Q: What does HSE06 give for an O vacancy near the interface of SiO2 on Si3N4 (model 2) (5.4 Å into the amorphous SiO2 from interface 1, at a site bonded to 2 Si) (remark: one site in one model; its rebonding leaves an atom further out short of a bond; this method missed its lab check)?
A: The thermodynamic transition level ε(+2/0) relative to the valence band maximum of amorphous Si<sub>3</sub>N<sub>4</sub> is 0.26 eV, the E<sub>c</sub> − E(+2/0), amorphous Si<sub>3</sub>N<sub>4</sub> is 4.19 eV, the thermodynamic transition level ε(+2/0) relative to the valence band maximum of amorphous SiO<sub>2</sub> is 2.94 eV and the E<sub>c</sub> − E(+2/0), amorphous SiO<sub>2</sub> is 4.53 eV.